Formula  Case  Method  Remark  Initial-state contribution to the mean oxygen 1s binding-energy shift from the same atoms in the absence of the defect [eV]
a-InGaZnO$_4$ obtained at a quenching rate of 3 K ps⁻¹  13 O atoms (those within 4 Å of the defect) at an O vacancy (charge 0; the missing O was bonded to 3 In and 1 Zn; nearest metals Zn at 1.7 Å, In at 1.8 Å, In at 2.6 Å, In at 3.1 Å and In at 3.3 Å)  r2SCAN meta-GGA  not checked against measurements; a learned potential made the glass  -0.08